hexagonal LaCuSb [P6_3/mmc, No. 194], on the lattice of LaAuSb by r2SCAN+SOC => DOS near EF (about ±0.4 eV) 0.139 states/eV per atom
In3Ga4P6As [R3m], +3% biaxial strain in the (0001) plane, other dimensions held by HSE06 hybrid DFT => computed band gap 1.13 eV